We ran r2SCAN on zinc-blende BeS (space group F-43m, no. 216) (temperature: 300) and found that its c-axis phonon thermal conductivity κph at room temperature (Boltzmann transport equation, r²SCAN meta-GGA) is 150.06 W/(m K) and its lattice thermal conductivity enhancement on isotopic purification at room temperature (r2SCAN) is 8.4 %.
When ordered Rb2Mg1.5Hg1.5Te4 (space group I222, no. 23) is calculated with r2SCAN+rVV10, the shear modulus μ is 9 GPa and the Young's modulus is 23 GPa.
We ran r2SCAN on Ga2GeO5 (space group P-1, no. 2) and found that its mean atomic volume is 10.6 Å³/atom.
When PdPtHg2 (space group I4/mmm, no. 139) is calculated with r2SCAN, the mean atomic volume is 17.6 Å³/atom.
When K2Pd (space group I4/mmm, no. 139) is calculated with r2SCAN, the mean atomic volume is 32.5 Å³/atom.
When ScMgB4 (space group P6/mmm) (spin-orbit: if heavy) is calculated with phonons alone in r2SCAN, at 300 K, the intrinsic (phonon-limited) resistivity ρe-ph at room temperature (r²SCAN plus SOC correction, if any) is 10.95 μΩ cm and the electron mean free path λ at room temperature (r2SCAN, with any SOC correction) is 16.2 nm.
When Re2Os (space group P63/mmc, no. 194) is calculated with r2SCAN, intrinsic part, bands filled at 300 K, the spin-Hall conductivity (SHC) at the r²SCAN level is -38 ħ/e S/cm and the r2SCAN spin Hall conductivity with spin polarization parallel to the spin current is 56 ħ/e S/cm.
When Li2Be5P4 (space group P-42m, no. 111) is calculated with r2SCAN+rVV10, the calculated density is 2.06 g/cm^3, the energy above the convex hull of competing phases is 71 meV/atom and the cohesive energy is 3.79 eV per atom.
We ran r2SCAN on MoSi2N4 (space group R3m, no. 160) and found that its formation enthalpy is -1.10 eV per atom.
We ran r2SCAN, from the optical spectrum on Nb3W2Mo4 (space group P-3m1, no. 164) and found that its plasma frequency of the conduction electrons is 6.83 eV.
When HfW2N4 (space group Pnnm, no. 58) is calculated with r2SCAN, the mean atomic volume is 11.3 Å³/atom.
When V3Be7Si2 (space group R3m, no. 160) is calculated with r2SCAN, the net spin moment is 0.00 μB per atom.